Calculated properties

Compound  Space group  Case  Functional  Remark  Result
titania  Fm-3m  at the lattice parameters of ZrO<sub>2</sub>  DFT (LDA)  -  C<sub>11</sub> 399.8 GPa; C<sub>12</sub> -18.30 GPa; C<sub>44</sub> -1.77 GPa
LuTlTe<sub>2</sub> (lutetium thallium telluride)  I4/mcm  -  DFT-PBEsol  doubtful: the cell is unstable against strain in DFT  C<sub>11</sub> 35.83 GPa; C<sub>12</sub> 9.04 GPa; C<sub>13</sub> 14.83 GPa; C<sub>33</sub> 71.33 GPa; C<sub>44</sub> -14.53 GPa
bismuth oxysulphide  I4/mmm  -  PET-MAD-S 1.6 (machine-learned potential)  -  C<sub>11</sub> 173.0 GPa; C<sub>12</sub> 73.81 GPa; C<sub>13</sub> 44.37 GPa; C<sub>33</sub> 145.2 GPa; C<sub>44</sub> -1.93 GPa
CdSn<sub>3</sub>O<sub>4</sub> (cadmium tin oxide)  P4mm  -  r²SCAN+rVV10  doubtful: the cell is unstable against strain in DFT  C<sub>11</sub> 89.35 GPa; C<sub>12</sub> 85.75 GPa; C<sub>13</sub> 17.26 GPa; C<sub>33</sub> 34.20 GPa; C<sub>44</sub> -130.2 GPa
Pt2CuPb  Fm-3m  -  PET-MAD-S 1.6 (machine-learned potential)  -  C<sub>11</sub> 84.27 GPa; C<sub>12</sub> 161.3 GPa; C<sub>44</sub> 3.76 GPa
InAgO  P4/mmm  -  SevenNet-0 (machine-learned potential)  doubtful: it relaxed to a cell whose proportions differ from the given one's by over 8%  C<sub>11</sub> 97.97 GPa; C<sub>12</sub> 91.73 GPa; C<sub>13</sub> 33.74 GPa; C<sub>33</sub> 152.0 GPa; C<sub>44</sub> 5.79 GPa
NbGe2Sb  R3m  -  MACE-MPA-0 (machine-learned potential)  -  C<sub>11</sub> 83.05 GPa; C<sub>12</sub> 40.82 GPa; C<sub>13</sub> 45.57 GPa; C<sub>33</sub> 44.31 GPa; C<sub>44</sub> -1.59 GPa
intermetallic TiV<sub>2</sub>  Fd-3m  -  PET-OMat-S (machine-learned potential)  -  C<sub>11</sub> 111.8 GPa; C<sub>12</sub> 130.5 GPa; C<sub>44</sub> -0.14 GPa
AuBiZr<sub>2</sub>O<sub>6</sub> (gold bismuth zirconium oxide)  P4/mmm  -  MACE-MPA-0 (machine-learned potential)  -  C<sub>11</sub> 263.0 GPa; C<sub>12</sub> 79.63 GPa; C<sub>13</sub> 131.0 GPa; C<sub>33</sub> 280.8 GPa; C<sub>44</sub> -6.84 GPa
HfV2TiSi4  R3m  -  MACE-MPA-0 (machine-learned potential)  -  C<sub>11</sub> 174.1 GPa; C<sub>12</sub> 122.6 GPa; C<sub>13</sub> 100.0 GPa; C<sub>33</sub> 176.4 GPa; C<sub>44</sub> 49.87 GPa
RbBr<sub>2</sub>I  P4/mmm  -  PET-MAD-S 1.6 (machine-learned potential)  -  C<sub>11</sub> 12.12 GPa; C<sub>12</sub> 6.84 GPa; C<sub>13</sub> 0.08 GPa; C<sub>33</sub> 31.90 GPa; C<sub>44</sub> -1.51 GPa
beta-NiZn  Pm-3m  -  DFT-PBEsol  doubtful  C<sub>11</sub> 164.8 GPa